With HSE06 ΔSCF on r2SCAN+rVV10 geometries, we obtain for a Cl atom (in C3H7Cl2Si; bonded to Si; accepting an H bond from O; one of 2 alike) of the adsorbed product of the step O-H* + Si(nPr)Cl3 → O-Si(nPr)Cl2* + HCl on hydroxylated (0001) surface of α-Al2O3 with a bridging OH density of 15.3 nm⁻² (areal coverage of 0.73 per square nanometer) (remark: not checked against measurements; the product may have lower forms) a core-level Cl 2p3/2 binding-energy shift (relative to Cl bonded to Si in gaseous Si(nPr)Cl3) of -2.24 eV.
With r2SCAN ΔSCF on r2SCAN+rVV10 geometries, we obtain for a Cl atom (bonded to 3 Rh of the surface) of reacted ClF3 (split into Cl (on Rh) and 3 × F (on Rh)) on adsorbate-free Rh (111) facet (areal coverage of 1.01 per square nanometer) (remark: not checked against measurements; other products may be lower) a core-level Cl 2p3/2 binding-energy shift (relative to Cl bonded to 3 F in gaseous ClF3, after adding the adsorbate-free surface's work function) of -9.08 eV, an initial-state part of the Cl 2p3/2 shift (relative to Cl bonded to 3 F in gaseous ClF3, after adding the adsorbate-free surface's work function) of -4.82 eV and a final-state (screening) part of the Cl 2p3/2 shift (relative to Cl bonded to 3 F in gaseous ClF3, after adding the adsorbate-free surface's work function) of -4.26 eV.
With r2SCAN ΔSCF on r2SCAN+rVV10 geometries, we obtain for a Cl atom (bonded to Si of the surface) of reacted HfCl4 (split into Cl3Hf (on Si) and Cl (on Si)) on bare Si(111), with adatoms and rest atoms (2×2) (areal coverage of 0.65 per square nanometer) (remark: not checked against measurements; the real surface's full reconstruction is left out; other products may be lower) a core-level Cl 2p3/2 binding-energy shift (relative to Cl bonded to Hf in gaseous HfCl4) of -2.20 eV, an initial-state part of the Cl 2p3/2 shift (relative to Cl bonded to Hf in gaseous HfCl4) of -0.28 eV and a final-state (screening) part of the Cl 2p3/2 shift (relative to Cl bonded to Hf in gaseous HfCl4) of -1.92 eV.
Calculations on a Cl atom (bonded to Mo) of intact adsorbed MoO2Cl2 on hydroxylated monoclinic ZrO2(-111), with 4.5 bridging OH per nm² (coverage 0.75 per nm²) with HSE06 ΔSCF on r2SCAN+rVV10 geometries (remark: not checked against measurements; a bond of the surface opens) yield a core-level Cl 2p3/2 binding-energy shift (relative to Cl bonded to Mo in gaseous MoO2Cl2) of -2.77 eV.
With PBEsol ΔSCF on r2SCAN+rVV10 geometries, we obtain for a Cl atom (bonded to Al of the surface; accepting an H bond from F) of reacted HCl (split into Cl (on Al) and H (on F)) on F/AlN(0001) at θ = 0.75 F per surface Al (areal coverage of 1.00 per square nanometer) (remark: not checked against measurements; the slab has an unscreened polarization field; other products may be lower) a core-level Cl 2p3/2 binding-energy shift (relative to Cl bonded to H in gaseous HCl) of -1.73 eV.
Calculations on a Cl atom (bonded to Hf of the surface) of reacted HCl (split into Cl (on Hf) and H (on O)) on hydroxyl-covered monoclinic HfO2(-111) with OH densities of 2.3 nm⁻² (terminal) and 2.3 nm⁻² (bridging) (areal coverage of 0.76 per square nanometer) with HSE06 ΔSCF on r2SCAN+rVV10 geometries (remark: not checked against measurements; other products may be lower) yield a core-level Cl 2p3/2 binding-energy shift (relative to Cl bonded to H in gaseous HCl) of -4.54 eV.
Calculations on a Cl atom (bonded to Si of the surface; Cl-surface Si 2.12 Å) of reacted GeCl4 (split into Cl3Ge (on Ni and Si) and Cl (on Si)) on pristine NiSi(010) in the Pnma setting with b as the smallest lattice parameter (areal coverage of 0.89 per square nanometer) with RPBE ΔSCF on r2SCAN+rVV10 geometries (remark: not checked against measurements; the thin slab distorts; the surface is metastable, as it has a lower form; other products may be lower) yield a core-level Cl 2p3/2 binding-energy shift (relative to Cl bonded to Ge in gaseous GeCl4, after adding the adsorbate-free surface's work function) of -3.23 eV.
With r2SCAN ΔSCF on r2SCAN+rVV10 geometries, we obtain for a Cl atom (bonded to Ga of the surface) of reacted SiCl4 (split into Cl3Si (on O and Zn) and Cl (on Ga)) on clean amorphous InGaZnO4 (areal coverage of 0.86 per square nanometer) (remark: not checked against measurements; one small patch, and a learned potential made the glass; other products may be lower) a core-level Cl 2p3/2 binding-energy shift (relative to Cl bonded to Si in gaseous SiCl4) of -2.06 eV, an initial-state part of the Cl 2p3/2 shift (relative to Cl bonded to Si in gaseous SiCl4) of -0.81 eV and a final-state (screening) part of the Cl 2p3/2 shift (relative to Cl bonded to Si in gaseous SiCl4) of -1.25 eV.
Calculations on a Cl atom (in Cl2HSi; bonded to Si; one of 2 alike) of the adsorbed product of the step O-H* + SiHCl3 → O-SiHCl2* + HCl on SiO2 (amorphous, 4.1 surface OH per nm²) (areal coverage of 0.69 per square nanometer) with PBEsol ΔSCF on r2SCAN+rVV10 geometries (remark: not checked against measurements; one small patch, and a learned potential made the glass; the surface is metastable, as it has a lower form; the product may have lower forms) yield a core-level Cl 2p3/2 binding-energy shift (relative to Cl bonded to Si in gaseous SiHCl3) of -0.49 eV.
With r2SCAN ΔSCF on r2SCAN+rVV10 geometries, we obtain for a Cl atom (bonded to 3 Cu of the surface; one of 3 alike) of the adsorbed product of the step MoCl3* → MoCl2* + Cl* (earlier: MoCl5 dissociates at its bond to Cl, then the fragment gives Cl to the face) on bare Cu(111) (coverage 1.14 per nm²) (remark: not checked against measurements; the product may have lower forms) a core-level Cl 2p3/2 binding-energy shift (relative to Cl bonded to H in gaseous HCl, after adding the adsorbate-free surface's work function) of -4.24 eV, an initial-state part of the Cl 2p3/2 shift (relative to Cl bonded to H in gaseous HCl, after adding the adsorbate-free surface's work function) of 0.10 eV and a final-state (screening) part of the Cl 2p3/2 shift (relative to Cl bonded to H in gaseous HCl, after adding the adsorbate-free surface's work function) of -4.34 eV.
Calculations on a Cl atom (in Cl3Ge; bonded to Ge) of reacted GeCl4 (split into Cl3Ge (on Ir) and Cl (on Ir)) on adsorbate-free Ir (111) facet (areal coverage of 0.98 per square nanometer) with RPBE ΔSCF on r2SCAN+rVV10 geometries (remark: not checked against measurements; other products may be lower; a charge-transfer final state, so the main line may lie higher) yield a core-level Cl 2p3/2 binding-energy shift (relative to Cl bonded to Ge in gaseous GeCl4, after adding the adsorbate-free surface's work function) of -2.40 eV.
With PBEsol ΔSCF on r2SCAN+rVV10 geometries, we obtain for a Cl atom (bonded to Si) of intact adsorbed SiH2Cl2 on Ru(0001)-p(2×2)-O (θ = 1/4, hcp sites) (areal coverage of 0.99 per square nanometer) (remark: not checked against measurements; at best metastable, as a reacted form is lower; the hole is probably overscreened in this small cell; a charge-transfer final state, so the main line may lie higher) a core-level Cl 2p3/2 binding-energy shift (relative to Cl bonded to Si in gaseous SiH2Cl2, after adding the adsorbate-free surface's work function) of -1.15 eV.